Compound; Symmetry; Case; Theory; Remark; Fermi contact term for ⁶⁹Ga [MHz]; Axial hyperfine coupling constant b of ⁶⁹Ga (with A∥ = a + 2b) [MHz]
β-Ga2O3; C2/m; Ge on Ga's site next to Ti on Ga's site, charge +1, spin 1/2, on the Ga site with 4 O at a mean 1.84 Å and the Ga site with 6 O at a mean 2.00 Å, about C1 symmetry, nucleus: Ga with 4 O at 1.83 to 1.87 Å, 3.45 Å from the atom with the most spin; PBEsol on HSE06 geometries; "rough, as it's sensitive to the k-mesh; the isotropic part lacks core polarization"; 1.02; 0.49
GaN; -; Sc_Ga-V_N pair, charge +2, spin 1/2, about Cs symmetry, nucleus: Ga with 4 N at 1.93 to 2.04 Å, 5.13 Å from the atom with the most spin; HSE06; "rough, as it's sensitive to the k-mesh; the isotropic part lacks core polarization"; 18.0; 1.51
GaAs; -; Ti_i defect, charge +1, spin 3/2, about Td symmetry, nucleus: Ga with 4 As at 2.45 to 2.46 Å, 4.71 Å from the atom with the most spin, mean of 12 alike; PBEsol on HSE06 geometries; the isotropic part lacks core polarization; 13.1; 0.30
GaP; -; O_P-Zn_Ga pair, charge -1, spin 1/2, about Cs symmetry, nucleus: Ga with 3 P at 2.38 to 2.39 Å, with the most spin; DD-PBE0 on HSE06 geometries; "this charge is never the stable one; the isotropic part lacks core polarization"; 1986; 67.5
bixbyite In2O3; Ia-3; C on O's site next to Ga on In's site, charge +3, spin 1/2, on the In site with 6 O at a mean 2.19 Å, about C1 symmetry, nucleus: Ga with 3 O at 1.85 to 1.86 Å and 1 C at 1.91 Å, part of the defect, 3.31 Å from the atom with the most spin; PBEsol on HSE06 geometries; "probably depends on the cell's size; the isotropic part lacks core polarization"; 3.69; 3.71